Simulation summary

crystal  case  method  remark  nuclear quadrupole coupling constant C_Q of ¹⁷O [MHz]  quadrupolar asymmetry parameter η<sub>Q</sub>
amorphous InGaZnO4 (cooled at 270 K/ps)  O atom (bonded to 3 In and 1 Zn at 1.95 to 2.24 Å), defect-free, quenched sample 3  r2SCAN  such values missed their lab check; a learned potential made the glass  1.74  0.55